Simulation summary

Tm2Na2B2TeO10 in #14, absolute temperature 300 K by r2SCAN => cubic anharmonic force as a percentage of the harmonic force at classical thermal displacements 14, Γ_4ph as a percentage of Γ_total for heat-carrying phonons 9, tunnelling contribution as a percentage of thermal conductivity 10